{"compound": "the reaction Ru(C2H5)Cp(CO)2* → Ru(C2H4)Cp(CO)2* + H* on Ru(0001) precovered with 1.3 (Cp) per nm²", "system": "1.59 nm² cell", "method": "harmonic transition-state theory on rev-vdW-DF2", "remark": "this method missed its lab check on clean surfaces' barriers; may be too fast, as any rise to the separated fragments isn't counted", "200 °C forward rate constant, log10(k/s⁻¹)": 6.1, "300 °C forward rate constant, log10(k/s⁻¹)": 7.2, "400 °C forward rate constant, log10(k/s⁻¹)": 8.0, "log10 of the reactive uptake coefficient at 300 °C, excluding site blocking by the layer": 0.0}
{"compound": "CHCHC(O)CCHC* dissociation to CCHC(O)CCHC* + H* at the (110) surface of molybdenum", "method": "harmonic transition-state theory on RPBE//rev-vdW-DF2", "200 °C forward rate constant, log10(k/s⁻¹)": 4.7, "300 °C forward rate constant, log10(k/s⁻¹)": 6.2, "400 °C forward rate constant, log10(k/s⁻¹)": 7.2, "log10(k_rev/s⁻¹) at 300 °C, per site at unit coverages": 2.4}